Calculated properties

formula  symmetry  case  method  remark  result
Zr$_2$Cu$_4$Te$_5$S  Cm  (001) biaxial strain, ε = +3%  evGW@r2SCAN  -  computed direct band gap 0.958 eV
DyIBr  P2$_1$/m  in the LaIBr lattice  HSE06+D3(BJ)  doubtful  computed E$_g$ 0.84 eV
TaNbN2  Imm2  -  DFT-PBEsol  doubtful  static ε$_r$ 25.2
HgP2  P63/mmc  +3% biaxial strain in the (0001) plane, other dimensions held  rev-vdW-DF2  doubtful: two programs disagree under rev-vdW-DF2  energy relative to the unstrained structure 15.36 meV atom⁻¹
C$_3$Se$_8$  P$\bar{1}$  P = 1 GPa  r2SCAN+D3(BJ)  -  maximum first-shell bond length around carbon 1.862 Å; volumetric strain -5.667 %
ScAg2O4  I41/a  +1.5% uniaxial strain along [001], other dimensions held  DFT (LDA)  doubtful: the average over energy may be far from the value at the Fermi level itself, and can even change the other way  density of states N(E) averaged over approximately E$_F$ ± 0.4 eV 0.519 states/eV per atom
ZrTi3Pt4In2Sb2  C2  on the lattice of ZrTi3Ni4In2Sb2  r2SCAN+rVV10  -  computed E$_g$ 1.14 eV
CdZnTe2  Pna21  -  DFT-r2SCAN  -  maximum first-shell bond length around cadmium 2.844 Å
Sb$_2$SSe$_2$  Cc  -  PBEsol+D3(BJ)  doubtful: it includes the strain energy of another functional's geometry  formation energy -0.10 eV atom⁻¹
HfTaGe  P4/nmm  at 2.5 GPa  DFT-r2SCAN  -  density of states N(E) averaged over approximately E$_F$ ± 0.2 eV 0.325 states/eV per atom
Bi$_2$ScHf$_3$As$_2$  P3m1  -  PET-OMAD-S (machine-learned potential)  -  Hill shear modulus 50.90 GPa; isotropic Young's modulus in the Voigt–Reuss–Hill (VRH) scheme 130.2 GPa; single-crystal elastic constant C11 138.4 GPa; single-crystal elastic constant C12 62.35 GPa; single-crystal elastic constant C13 84.27 GPa; single-crystal elastic constant C33 156.0 GPa
CsRbNaYCl6  F-43m  -1.6% biaxial strain in the (001) plane  DFT-r2SCAN  -  electron effective mass 1.42 m_e